compound; functional; remark; log10 of an upper bound on the high-pressure rate constant in s⁻¹ at 200 °C; log10 of an upper bound on the high-pressure rate constant in s⁻¹ at 300 °C; log10 of an upper bound on the high-pressure rate constant in s⁻¹ at 400 °C
gas-phase reaction BMe2Ph → BMe2 + Ph; a collision-limit estimate on ωB97M-V//PBE0-D3(BJ); not checked against measurements; -34.6; -25.1; -18.4